1. 2H-WSe2, vacancy–Cl complex (V_Se–Cl_Se), 2H polytype, at the measured lattice, charge -1, atom: Se with 3 W at 2.53 to 2.60 Å and 1 Cl at 3.20 Å, 3.2 Å from the defect: r2SCAN ΔSCF (remark: such values missed their lab check, which had only other elements) Se 3d binding energy shift with respect to the pristine bulk -0.55 eV, initial-state term of ΔEB(Se 3d) (defective minus perfect crystal) -0.48 eV, final-state contribution to the Se 3d core-level shift relative to the perfect crystal -0.07 eV